Compound; Space group; System; Theory; Result
monoclinic C38H22; P21/c, No. 14; at 2 GPa; TASK; hole eff. mass (directional harmonic avg.) 2.518 m0
rhombohedral HI2Sc; R3m, No. 160; +3% shear strain between [1-100] and [0001]; DFT-LDA; "hole eff. mass (directional harmonic avg.) 1.151 m0; E_strain 0.571 meV per atom; shear stress component 0.290 GPa"
tetragonal CBr4 (carbon tetrabromide); I-42m, No. 121; at 2 GPa; rVV10; hole eff. mass (directional harmonic avg.) 1.031 m0
monoclinic Mo3SSe5; Cm, No. 8; -; rev-vdW-DF2; hole eff. mass (directional harmonic avg.) 0.944 m0